* adsorbate-free Ru(0001) paired with hydroxylated monoclinic-phase ZrO$_{2}$($\bar{1}$11) bearing 4.5 bridging OH per square nanometre, initial uptake of tris(acetylacetonato)ruthenium with no inhibitor, precursor at 10 Pa: transition-state theory on rev-vdW-DF2//r2SCAN+rVV10 (no better than guessing on published processes) (remark: this method missed its lab check on sticking probabilities; first steps on ideal surfaces, not a film's selectivity; the limits are for a further step that takes 1 s or no time; this approach missed its lab check on selectivity; uptake on Ru(0001) may be too high; uptake on ZrO2 may be too high) lower limit of log10 r$_{uptake}$(Ru(0001)) − log10 r$_{uptake}$(ZrO$_{2}$) at 150 °C 4.9, lower limit of log10 r$_{uptake}$(Ru(0001)) − log10 r$_{uptake}$(ZrO$_{2}$) at 250 °C 5.8, lower limit of log10 r$_{uptake}$(Ru(0001)) − log10 r$_{uptake}$(ZrO$_{2}$) at 350 °C 6.3, upper limit of log10 of the uptake rate on Ru(0001) over that on ZrO$_{2}$ at 150 °C 7.9, upper limit of log10 of the uptake rate on Ru(0001) over that on ZrO$_{2}$ at 250 °C 8.0, upper limit of log10 of the uptake rate on Ru(0001) over that on ZrO$_{2}$ at 350 °C 8.0